Calculated properties

r2SCAN+rVV10 run on wurtzite Zn0.67Mg0.33O with scandium substituted on 4.17% of cation sites and a compensating cation-vacancy concentration of 2.08% of cation sites, zero stress, one Zn29Mg16Sc2O48 special quasirandom structure (SQS) finished: (Z*11 + Z*22)/2 of O, mean, with axis 3 along c = -1.98 e, average Born effective charge of O along the c axis = -2.05 e
r2SCAN+rVV10 run on Li-B co-doped wurtzite ZnO with 16.7% Li and 16.7% B on the cation sites, zero stress, one Zn32Li8B8O48 special quasirandom structure (SQS) finished: (Z*11 + Z*22)/2 of O, mean, with axis 3 along c = -1.90 e, average Born effective charge of O along the c axis = -2.00 e
r2SCAN+rVV10 run on wurtzite Zn0.67Mg0.33O with 8.33% of the anions replaced by Se, zero stress, one Zn32Mg16O44Se4 special quasirandom structure (SQS) finished: (Z*11 + Z*22)/2 of O, mean, with axis 3 along c = -2.05 e, average Born effective charge of O along the c axis = -2.12 e
r2SCAN+rVV10 run on wurtzite ZnO with Li on 4.17% of the cation sites and In on 4.17% of the cation sites, stress-free, one quasi-random Zn44Li2In2O48 cell finished: (Z*11 + Z*22)/2 of O, mean, with axis 3 along c = -2.08 e, average Born effective charge of O along the c axis = -2.12 e
r2SCAN+rVV10 run on wurtzite Al0.67Sc0.33N co-doped with 4.17% C and 4.17% O on the anion sublattice, zero stress, one Al32Sc16C2N44O2 special quasirandom structure (SQS) finished: (Z*11 + Z*22)/2 of O, mean, with axis 3 along c = -2.41 e, average Born effective charge of O along the c axis = -2.48 e, (Z*11 + Z*22)/2 of C, mean, with axis 3 along c = -2.54 e, average Born effective charge of C along the c axis = -3.43 e
r2SCAN+rVV10 run on wurtzite AlN carrying Mg on the cation sublattice at 8.33% site occupancy and O on the anion sublattice at 8.33% site occupancy, zero stress, one Al44Mg4N44O4 special quasirandom structure (SQS) finished: (Z*11 + Z*22)/2 of O, mean, with axis 3 along c = -2.22 e, average Born effective charge of O along the c axis = -2.36 e
r2SCAN+rVV10 run on wurtzite Zn0.67Mg0.33O with yttrium substituted on 12.5% of cation sites and a compensating cation-vacancy concentration of 6.25% of cation sites, zero stress, one Zn23Mg16Y6O48 special quasirandom structure (SQS) finished: (Z*11 + Z*22)/2 of O, mean, with axis 3 along c = -2.02 e, average Born effective charge of O along the c axis = -2.09 e
r2SCAN+rVV10 run on wz-Al0.75Sc0.25N with O impurities on 6.25% of anion lattice sites, compensated by vacancies on 2.08% of cation lattice sites, (0001) film, -3% biaxial strain, one Al35Sc12N45O3 SQS finished: (Z*11 + Z*22)/2 of O, mean, with axis 3 along c = -2.03 e, average Born effective charge of O along the c axis = -2.78 e
r2SCAN+rVV10 run on wurtzite ZnO with Li on 25% of the cation sites and B on 25% of the cation sites, stress-free, one quasi-random Zn24Li12B12O48 cell finished: (Z*11 + Z*22)/2 of O, mean, with axis 3 along c = -1.86 e, average Born effective charge of O along the c axis = -1.86 e
r2SCAN+rVV10 run on wurtzite Zn0.67Mg0.33O with La on 8.33% of the cation sites and compensating vacancies on 4.17% of the cation sites, stress-free, one quasi-random Zn26Mg16La4O48 cell finished: (Z*11 + Z*22)/2 of O, mean, with axis 3 along c = -2.03 e, average Born effective charge of O along the c axis = -2.13 e
r2SCAN+rVV10 run on wurtzite ZnO with Li on 4.17% of the cation sites and Al on 4.17% of the cation sites, stress-free, one quasi-random Zn44Li2Al2O48 cell finished: (Z*11 + Z*22)/2 of O, mean, with axis 3 along c = -2.05 e, average Born effective charge of O along the c axis = -2.10 e
r2SCAN+rVV10 run on Li-Sc co-doped wurtzite ZnO with 16.7% Li and 16.7% Sc on the cation sites, zero stress, one Zn32Li8Sc8O48 special quasirandom structure (SQS) finished: (Z*11 + Z*22)/2 of O, mean, with axis 3 along c = -2.08 e, average Born effective charge of O along the c axis = -2.16 e